Simulation summary

1. SrPdNiSb₂ in P4/nmm: DFT (LDA) (remark: doubtful: it includes the strain energy of another functional's geometry) formation enthalpy -0.63 eV/atom
2. RbMnVCl6 in P312: SevenNet-l3i5 (machine-learned potential) Voigt–Reuss–Hill shear modulus 7.70 GPa, VRH Young's modulus 20.21 GPa, C11 35.17 GPa, C12 15.60 GPa, C13 11.77 GPa, C33 20.89 GPa
3. KTlCl₂ in R3̄m, neutral vacant K site (VK), 28 atoms/cell: mBEEF net magnetic moment of the simulation cell (spin only) 0.999 μ_B, largest local spin magnetic moment μ_spin 0.061 μ_B
4. PtTa₂Se₆, Mo at the Ta position (MoTa) in a sheet, substitution level 1/6: SevenNet-l3i5 (machine-learned potential) substitutional energy 1.13 eV
5. Cs₂LiIrBr₆ in P3̄m1, Se at the Br position (SeBr), substitution level 1/18: DFT-r2SCAN net magnetic moment of the simulation cell (spin only) 1 μ_B, largest local spin magnetic moment μ_spin 0.400 μ_B
6. sodium hexatitanate in C2/m, neutral vacant O site (VO) (site 2 of 7), 42-atom supercell, referenced to the pure elements: SevenNet-0 (machine-learned potential) energy of formation 4.67 eV
7. CdSe in Fm-3m, Li substituting for Cd, 6.25% Li: DFT-PBEsol near-Fermi-level density of states (DOS, window half-width ≈ 0.4 eV) 0.409 states/eV per atom
8. Cu₂HgGeS₂Se₂ in Fmm2, Zn at the Hg position (ZnHg), substitution level 1/4: r2SCAN+rVV10 substitutional energy -1.15 eV
9. TaFePt₂ in I4/mmm, neutral Ta antisite on the Pt site (TaPt), 36-atom supercell, referenced to the pure elements: DFT-PBEsol energy of formation 1.71 eV
10. Ta₃AlB₈ in P6/mmm: DFT-r2SCAN near-Fermi-level density of states (DOS, window half-width ≈ 0.4 eV) 0.234 states/eV per atom
11. Ba₂Rh in P3̄m1: MVS near-Fermi-level density of states (DOS, window half-width ≈ 0.4 eV) 0.673 states/eV per atom
12. Zr5Sn3 in P63/mcm, Al substituting for Sn, 1 in 12: DFT-PBEsol substitutional energy 0.63 eV
13. Ca2MgRh3, (10-10) film, about 10 Å thick (on the ordered crystal's own axes): DFT-PBEsol a-axis length 5.468 angstrom, unit-cell edge length b 8.412 angstrom, mean NN distance 2.714 angstrom, thickness between the outermost atoms 8.040 angstrom
14. ZrTiB in Cm: rSCAN (remark: doubtful: it includes the strain energy of another functional's geometry) E_mix (ref. Zr₂B and Ti₂B, both C2/m) 54.15 meV per atom
15. Ga4Al2PSb5 in P3m1, Ge substituting for Ga (site 4 of 4), 1 in 12: r2SCAN+rVV10 (remark: doubtful) net magnetic moment of the simulation cell (spin only) 0.310 μ_B, largest local spin magnetic moment μ_spin 0.036 μ_B
16. LiCrBr₄, two-dimensional crystal: DFT (LDA) ionisation energy 6.14 eV
17. Ag₃TaSe₂Te₂ in Cmm2, neutral vacant Ag site (VAg) (site 2 of 2), 32 atoms/cell: DFT-HSE06 computed width of the largest electronic gap close to E_F 1.895 eV, computed energy separation between the highest filled and lowest empty states 0.000 eV
18. WCu4Al3, (110) film, about 8 Å thick, with Pt for the outermost Al: DFT-PBEsol mean NN distance 2.511 angstrom, thickness between the outermost atoms 6.372 angstrom, nearest-neighbour separation between a substitutional atom and the host film 2.523 angstrom
19. Ti₃Cu₄Ge₂ in P6̄2m: MACE-MPA-0 (machine-learned potential) (remark: without LO-TO splitting) highest phonon wavenumber at q = 0 (without LO–TO splitting) 252 cm⁻¹
20. Mg₂CdSe₃ in Cc: MACE-MPA-0+D3(BJ) (machine-learned potential) formation enthalpy -1.02 eV/atom
21. Zr₃Ta₂Ge₃ in P6₃/mcm, neutral vacant Ta site (VTa), 32 atoms/cell: DFT-r2SCAN average outward displacement of the defect's nearest neighbors -0.025 angstrom, largest host-atom relaxation distance 0.060 angstrom
22. Cs₂BaCd₂Te₄ in C2/m: PBEsol+D3(BJ) CBM effective mass 0.20 m_e
23. V₃Ni in Pm3̄n, Pb at the Ni position (Pb_Ni), substitution level 1/8: r2SCAN+rVV10 substitutional energy 2.29 eV
24. A15 Mo3Sn in Pm-3n: DFT-r2SCAN near-Fermi-level density of states (DOS, window half-width ≈ 0.4 eV) 0.553 states/eV per atom